Computed values

Task: estimate the LC-ωPBE-D3(BJ)/SMD//B3LYP-D4 result for attack by HF(aq) on the SiON model cluster Si(OH)3-OSi(NH2)3 with rupture of the Si–O bond (3 extra explicit H2O, [etchant] = 1 M, associative pathway) (remark: this method missed its lab check).
Answer: reactant-complex free energy at 25 °C, referenced to the free reactants -18.4 kJ mol⁻¹, relative Gibbs energy of TS1 (Si-F formation, 25 °C, separated reactants taken as zero) 20.3 kJ mol⁻¹, Gibbs free energy change for forming the intermediate adduct from the separated reactants at 25 °C -4.6 kJ mol⁻¹, Gibbs energy of the Si–O cleavage transition state (TS2) at 25 °C measured from the reactants at infinite separation 31.6 kJ mol⁻¹ and Gibbs energy ΔG of the post-reactive complex relative to the reactants at infinite separation (25 °C) 3.9 kJ mol⁻¹

Task: estimate the HISS result for an O interstitial near where Al2SiO5 meets the (0001) face of GaN (0.0 Å into the amorphous Al2SiO5 from interface 2, the N face, (000-1), of GaN against Al2SiO5, bonded to 1 Al + 3 Ga at charge +2, bonded to 1 Ga + 2 Si at charge -2) (remark: one site in one model; shallow levels aren't counted; includes a wider rearrangement of the stack; the defect moves or rebonds away from this site; its depth differs with its charge).
Answer: preferred charge state in the p-type limit (Fermi level at the GaN VBM) 2 e and thermodynamically stable charge state at EF = E_CBM in GaN -2 e

Task: estimate the r2SCAN on r2SCAN+rVV10 geometries result for a surface Ir atom (bonded to 9 Ir, and to Zr of the adsorbate; level with the adsorbate-free surface's top heavy atom; one of 2 alike) beside intact adsorbed Zr(NEtMe)4 on clean Ir(111) surface (at a coverage of 0.63/nm²).
Answer: Bader charge on Ir in the ground state -0.33 e and Bader atomic charge q(Ir) in the core-hole final state, hole charge counted -0.45 e

Q: What does DFT (PBEsol) give for Mg on Ta's site at the ⟨100⟩ edge dislocation in Ta in Im-3m (Burgers vector ⟨100⟩, line along ⟨011⟩, glide plane (011), one defect per 9.3 Å of line) (remark: the same calculation in r2SCAN missed its lab check)?
A: The segregation energy to the dislocation, sign chosen so that positive means attraction is 0.71 eV.

Task: estimate the DFT-LDA result for a bilayer of GaSe-type GaInTe2 (Te-In-Ga-Te from the bottom) on GaSe-type GaInTe2 (Te-Ga-In-Te from the bottom) sliding from AbbA BaaB to AbbA CbbC stacking (stacking written from the bottom layer up, anion sites capitalized) (remark: not checked against measurements).
Answer: in-plane lattice constant held at the single-layer value 4.118 Å, ΔE_slide out of AbbA BaaB stacking 23.85 meV per unit cell, sliding barrier per area (out of AbbA BaaB stacking) 1.624 meV/Å², interlayer sliding barrier from the AbbA CbbC stacking 22.87 meV per unit cell and peak interlayer shear stress (out of AbbA BaaB stacking) 323 MPa

Task: estimate the r2SCAN+rVV10 result for a tetragonal PbZr0.5Ti0.5O3(001) thin film (space group P4mm) with silver (001) top and bottom electrodes shorted together (16 cation planes thick, ending in (Zr,Ti)O2 below and PbO above, ordered alloy, fcc Ag strained to fit the film, single domain, polarized away from the top interface, planes counted from the interface that the polarization points away from) (remark: not checked against measurements; an interface reacted).
Answer: out-of-plane polar cation–anion displacement in cation layer 13 0.41 Å, out-of-plane polar cation–anion displacement in cation layer 14 0.31 Å, out-of-plane polar cation–anion displacement in cation layer 15 0.38 Å and out-of-plane polar cation–anion displacement in cation layer 16 0.36 Å

Q: What does r2SCAN+rVV10 give for XeF2 on unpassivated In0.5Ga0.5As(110) (intact molecule, surface coverage 0.69 nm^-2) (remark: this method missed its lab check; the alloy is an ordered stand-in; at best metastable, as a reacted form is lower in r2SCAN+rVV10)?
A: The adsorption energy (negative if bound) is -0.67 eV.

Task: estimate the PBEsol on r2SCAN geometries result for Ir_Zr in ZrC in Fm-3m, cubic (remark: not checked against measurements).
Answer: Ir impurity formation energy, referenced to bulk Ir and bulk Zr 4.49 eV